DFT results

The 193Ir Mössbauer spectrum of W2Rh3Ir3 (P-6m2) was studied in r²SCAN, where its Ir isomer shift δ (vs. Ir metal) equals 0.66 mm/s.

Recoil-free γ-ray resonance absorption by iridium-193 in Rb$_2$CuIrCl$_6$ (P$\bar{3}$m1) was studied in r²SCAN+rVV10, where its Ir isomer shift δ (vs. Ir metal) equals -2.18 mm/s.